Computed values

CdBe$_4$Te$_5$ [I$\bar{4}$, #82]
functional: r2SCAN+rVV10
bulk modulus: 56 GPa

NiRhBi$_4$ [P2/m, #10]
functional: r2SCAN+rVV10
bulk modulus: 89 GPa

SrNi$_4$O$_8$ [R$\bar{3}$m, #166]
functional: r2SCAN+U
bulk modulus: 102 GPa

Fe$_{18}$CoGa$_4$Te$_4$ [P4/mmm, #123]
functional: r2SCAN meta-GGA
bulk modulus: 103 GPa

Sr2Hf7C7O2 [I4/mmm]
functional: r2SCAN meta-GGA
bulk modulus: 136 GPa

WTeSe [P63mc]
functional: r2SCAN+rVV10
bulk modulus: 47 GPa

Mo$_3$C [P4/nmm, #129]
functional: DFT (PBEsol)
bulk modulus: 306 GPa

YAg$_3$ [I4/mmm, #139]
functional: r2SCAN meta-GGA
bulk modulus: 84 GPa

Fe6SnGe [P-6m2]
functional: r2SCAN meta-GGA
bulk modulus: 129 GPa

Rb$_5$Ti$_8$O$_{18}$ [Pm, #6]
functional: r2SCAN meta-GGA
bulk modulus: 87 GPa

KCu3O4 [P4/mmm]
functional: r2SCAN+U+rVV10
bulk modulus: 67 GPa

KTP-type KSnO(AsO$_4$)
functional: r2SCAN meta-GGA
bulk modulus: 71 GPa

AgAlP$_2$S$_6$ [C2, #5]
functional: r2SCAN meta-GGA
bulk modulus: 26 GPa

Cu16Cd8Sn7MoTe24Se7F [Cm]
functional: r2SCAN+rVV10
bulk modulus: 48 GPa

Na$_6$LiAl$_3$Ge$_2$O$_{12}$ [Pc, #7]
functional: r2SCAN meta-GGA
bulk modulus: 75 GPa

SrPtZn [Pnma, #62]
functional: r2SCAN meta-GGA
bulk modulus: 73 GPa